First-principles data

Crystal  Symmetry  Case  Method  Remark  Result
CH₂CHC adsorbed on the Rh (111) facet  -  -  optB88-vdW//rev-vdW-DF2  the same calculation in rev-vdW-DF2 missed its lab check  ΔE_form (ref. CH₄(g) and H₂(g)) 2.64 eV
SiO₂ (amorphous)  -  reaction Si-O + H2S → Si-SH + H-O of one molecule with one Si-O bond, single 1.63 Å bond picked for low TS energy, attacked Si 4-fold coordinated by O, leaving O 2-fold coordinated by Si, bond angle at that O 117°  transition-state theory on r²SCAN+rVV10  not checked against measurements; a learned potential made the glass; no tunnelling or back reaction  base-10 logarithm of the ZPE-inclusive rate prefactor in s⁻¹ at 25 °C 13.9; common logarithm of the rate constant in s⁻¹ at T = 400 °C, given a molecule neighboring the bond 2.7; log₁₀ k_eff (effective rate per bond in s⁻¹, equilibrium with 1 bar gas, 400 °C) -3.3; base-10 logarithm of the ZPE-inclusive rate prefactor in s⁻¹ at 400 °C 13.1; common logarithm of the rate constant in s⁻¹ at T = 900 °C, given a molecule neighboring the bond 6.9; log₁₀ k_eff (effective rate per bond in s⁻¹, equilibrium with 1 bar gas, 900 °C) 0.5
beta-Ga₂O₃  C2/m  Hg_Ga center, 6-coordinate Ga site, mean Ga–O bond length 2.00 Å, spin-only moments 2 μB (charge +1) and 1 μB (charge 0)  HISS  -  ΔQ (+1/0) 2.13 amu^½ Å; peak atomic displacement for the +1/0 charge-state pair 0.20 Å
gas-phase DEA reaction COF₂ + e⁻ → CF₂⁻ + O  -  -  r²SCAN-D4//ωB97X-D3(BJ)  not checked against measurements  thermochemical reaction threshold ΔE(0 K) 6.55 eV
CsCl-type RhAl(110) with one adsorbed Cl atom per cell  -  100 Å² surface cell  r2SCAN  -  mean Al-Cl bond length between added atoms and substrate 2.32 Å; mean Rh-Cl bond length between added atoms and substrate 2.62 Å
NiSi  Pnma  W_Si center  r²SCAN + defect scattering theory  not checked against measurements  orientationally averaged specific residual resistivity (dilute limit) 45.2 μΩ cm per at.%; dρ_0,a/dc (c → 0) 38.2 μΩ cm per at.%; b-axis residual resistivity per atomic percent in the dilute limit 51.0 μΩ cm per at.%; dilute-limit defect resistivity per at.% for current along c 46.4 μΩ cm per at.%
gaseous Ta(NEt)Cl3  -  name: trichloro(ethylimido)tantalum  binary-encounter-Bethe (BEB) theory on Hartree-Fock orbitals with an ωB97M-V threshold  not checked against measurements; Hartree-Fock's electronic state may differ from DFT's  total electron-impact ionization cross section Q_ion(10 eV) 0.0574 Å²; total electron-impact ionization cross section Q_ion(12 eV) 0.575 Å²; total electron-impact ionization cross section Q_ion(15 eV) 2.14 Å²; total electron-impact ionization cross section Q_ion(20 eV) 6.90 Å²; total electron-impact ionization cross section Q_ion(30 eV) 13.4 Å²; total electron-impact ionization cross section Q_ion(50 eV) 18.8 Å²
SiH₃SiH₂SiH₂ dissociation into SiH₃SiH₂ and SiH₂ on the Si-terminated (011) surface of PtSi (lattice axes b < a < c)  -  -  rev-vdW-DF2  this method missed its lab check  forward activation barrier from the adsorbed reactant 0.59 eV
the reaction cyclo[CH2CH2CH2CH2CH2CH2]* → cyclo[CH2CH2CH2CH2CH2CH]* + H* on Si-terminated hexagonal MoSi2(10-11)  -  -  rev-vdW-DF2  -  TS C···H distance (bond cleavage) 1.62 Å; rigid-slab imaginary frequency at the first-order saddle point, given as a positive number 1092 cm^-1; net QTAIM charge on the adsorbate in the transition state -0.45 e; ZPE correction to the forward barrier -0.20 eV
In-Ga-Zn oxide (amorphous, 3:1:1 metal atomic ratio)  -  O atom (bonded to 2 In and 2 Ga at 2.01 to 2.19 Å), no defects, quench #1  LAK on r²SCAN geometries  such values missed their lab check; a learned potential made the glass  ¹⁷O quadrupolar coupling constant C_Q -0.72 MHz
isolated neutral Kr–Pb atom pair  -  lowest-energy electronic solution found, classical scattering integral over the repulsive part of the pair potential, energy as E_CM  scalar-relativistic ωB97M-V  not checked against measurements  MTCS at 100 eV 5.64 Å²; MTCS at 300 eV 3.53 Å²; MTCS at 1000 eV 1.99 Å²; MTCS at 3000 eV 1.08 Å²
pristine W(110)  -  reaction CH3S* → CH3* + S* at a full inhibitor layer of methanethiol (bound by MeSH → CH3S* + ½ H2; 8.1 per nm²), 1.48 nm² supercell  r²SCAN+rVV10  other bonds change too  d_TS(S–C) of the bond cleaved in the reaction 2.15 Å; lower limit on the imaginary-mode wavenumber at the TS 382 cm^-1; ZPE correction to the barrier -0.07 eV
gas-phase dissociative electron attachment e⁻ + InHMeCl → InHMe⁻ + Cl  -  -  r²SCAN-D4//ωB97X-D3(BJ)  not checked against measurements  thermochemical reaction threshold ΔE(0 K) 3.03 eV
electron-attachment-induced cleavage of vapor-phase ReI₃ into neutral ReI₂ and the atomic iodine anion  -  -  B2GP-PLYP-D3(BJ)//ωB97X-D3(BJ)  not checked against measurements  thermochemical reaction threshold ΔE(0 K) -0.54 eV
LuSi  Cmcm  off-center O on Si's site  LAK + defect scattering theory  not checked against measurements; another form has nearly the same energy  orientationally averaged specific residual resistivity (dilute limit) 52.4 μΩ cm per at.%
Cu  Fm-3m  substitutional-interstitial Mo-H pair (Mo on the Cu site), 108-site supercell, pair separation 3.22 Å, 3 common host neighbors, H coordinated by 6 Cu  PBEsol on rescaled r²SCAN geometries  not checked against measurements  binding energy (positive for attraction) -0.119 eV
F-43m InAs containing 5.6×10²⁰ cm⁻³ of Tl_In defects (3.12% of In sites)  -  ordered neutral dopants, r2SCAN+rVV10 lattice parameters of the pristine host, spin-orbit coupling neglected  r2SCAN  not checked against measurements  host-band free-carrier count per dopant 0.00
an adlayer of Cp on Al/Ir-terminated IrAl(110)  -  1.79 nm² cell  r²SCAN+rVV10//rev-vdW-DF2  not checked against measurements  adlayer formation energy per adsorbate at 0.6/nm², with gaseous CH₄ and H₂ as reference states 5.29 eV; adlayer formation energy per adsorbate at 1.1/nm², with gaseous CH₄ and H₂ as reference states 5.27 eV; adlayer formation energy per adsorbate at 1.7/nm², with gaseous CH₄ and H₂ as reference states 5.29 eV; adlayer formation energy per adsorbate at 2.2/nm², with gaseous CH₄ and H₂ as reference states 5.32 eV; adlayer formation energy per adsorbate at 2.8/nm², with gaseous CH₄ and H₂ as reference states 5.41 eV; adlayer formation energy per adsorbate at 3.9/nm², with gaseous CH₄ and H₂ as reference states 5.66 eV
reaction C2H2* → 2 CH* on N-terminated ε-TaN(10-11)  -  -  RPBE//rev-vdW-DF2  not checked against measurements  reaction energy with each species adsorbed separately -0.51 eV
In-Ga-Zn oxide (amorphous, 1:3:2 metal atomic ratio)  -  Ga atom (with a share of the trapped electrons; neighbours O at 1.84, 1.85 and 1.87 Å; nearest metal In at 2.70 Å; 1.59 Å from the defect) at an O vacancy (charge 0; the missing O was bonded to 2 In and 1 Ga; nearest metals Ga at 1.6 Å, In at 1.7 Å, In at 2.2 Å, Zn at 2.7 Å and Ga at 2.7 Å)  r²SCAN ΔSCF  not checked against measurements; a learned potential made the glass  ΔE_B(Ga 2p) with respect to the pristine-film Ga average -0.58 eV
a-Al₂O₃ (7.2 OH/nm²)  -  reaction [C4H12NSi]* + Mo(C6H6)2 → [C4H12NSi]Mo(C6H6)* + C6H6 at a full inhibitor layer of bis(dimethylamino)dimethylsilane (bound by SiMe2(NMe2)2 + H* → SiC4H12N* + C2H7N; 1.8 per nm²), less one molecule per cell,, 1.11 nm² slab cell, gas phase at 10 Pa  transition-state theory on r²SCAN+rVV10  not checked against measurements; a structure isn't fully relaxed; an unconfirmed saddle; one patch of a glass that a learned potential made; the slab has a lower form; with estimated vibrations  log10 of the site-normalized net reaction rate in s⁻¹ at 150 °C, with competing channels neglected -23.0; log10 of the site-normalized net reaction rate in s⁻¹ at 250 °C, with competing channels neglected -18.4; log10 of the site-normalized net reaction rate in s⁻¹ at 350 °C, with competing channels neglected -15.3
initially bare m-ZrO₂(-111) after adsorption of 5.3 HBr/nm²  -  1.33 nm² surface cell  RPBE//r²SCAN+rVV10  a rebuilt layer, which a real surface needn't reach  E_vac(modified) − E_vac(unmodified), each relative to the potential deep in the slab 1.22 eV
aqueous cleavage of the Si-O bond of Si(OSiH3)2(SiH3)-OSiH3 (a cluster model of silicon's native oxide) by acid hydrolysis with H3O⁺  -  1 M etchant, 3 more waters treated explicitly, associative channel  ωB97M-V/SMD//B3LYP-D4  this method missed its lab check; probably too high, as the hydronium must stay beside the bond  Gibbs energy of activation at 25 °C taken as the largest increase from the reactants or any preceding minimum 96.9 kJ/mol; decadic logarithm of the Eyring–Polanyi rate per bond in s⁻¹ at 25 °C with etchant at 1 mol dm⁻³ -4.2; log k_2 (Eyring, per bond, k_2 in M⁻¹ s⁻¹, 25 °C, infinite dilution) -4.2
interstitial H atom at the (101) twin interface of TiSi₂ (C54)  -  most stable interstitial site, one solute atom per 0.80 nm², with a the shortest axis and c the longest  r2SCAN  not checked against measurements  energy of the segregated solute minus that of the solute at an interstitial site in bulk TiSi₂ 0.10 eV
HfN  Fm-3m  randomly placed Hf vacancies, 5.8 per 100 lattice sites, or 12% of the Hf sites, atoms at rest, averaged over directions  r²SCAN + Kubo-Greenwood on PBEsol geometries  not checked against measurements  residual electrical resistivity 54.2 μΩ cm; ratio of residual resistivity ρ_0 to defect content 9.4 μΩ cm per % of sites
the reaction CH3CH(CH)NC(CH3)O* → CH3CH(C)NC(CH3)O* + H* on Co(0001)  -  -  r²SCAN+rVV10//rev-vdW-DF2  the same calculation in rev-vdW-DF2 missed its lab check  forward activation barrier from the adsorbed reactant 0.64 eV
gas-phase reaction AuMe(N2) → AuMe + N2  -  -  a collision-limit estimate on PBE0-D3(BJ)  not checked against measurements  common logarithm of an upper bound on the high-pressure-limit rate constant in s⁻¹ at 200 °C 10.1; common logarithm of an upper bound on the high-pressure-limit rate constant in s⁻¹ at 300 °C 11.3; common logarithm of an upper bound on the high-pressure-limit rate constant in s⁻¹ at 400 °C 12.1
gaseous P(NMe2)2⁻  -  singlet, anion of: bis(dimethylamido)phosphorus  ωB97X-D3(BJ)  -  q_Hirshfeld(P) -0.30 e; Hirshfeld fragment charge of each dimethylamide ligand -0.35 e
Σ39 (752)[-111] symmetric tilt grain boundary in fcc Al  -  -  r2SCAN  not checked against measurements; the work of separation may be too high  interfacial work of separation 1.56 J m⁻²
*NH₂NH → *NHNH + *H on Ru(0001) predosed with oxygen to 11.8 atoms nm⁻²  -  surface cell area 1.02 nm²  optB88-vdW//rev-vdW-DF2  the same calculation in rev-vdW-DF2 missed its lab check on clean surfaces' barriers  forward activation barrier from the adsorbed reactant 1.69 eV; reverse barrier height, E_b,rev, from products at infinite separation on the surface 0.64 eV; ΔΔE_TS (covered − clean, each vs. gas phase) 1.04 eV
monoclinic HfO2  P21/c  S on O's site, on the O site with 3 Hf neighbours at a mean 2.08 Å, net spin 1 μB at charge +1 and 0 μB at charge 0  HISS  it has rearranged away from the named sites; one charge is never the lowest (negative U); such values missed their lab check  vertical emission energy for radiative electron capture at charge state +1 2.98 eV; E_abs for electron photoemission to the conduction band from q = 0 (vertical) 5.70 eV
dissociative electron ionisation of an isolated SiF₂Cl molecule into SiF₂⁺, atomic chlorine and 2 outgoing electrons  -  -  B2GP-PLYP-D3(BJ)//ωB97X-D3(BJ)  not checked against measurements  thermochemical reaction threshold ΔE(0 K) 13.27 eV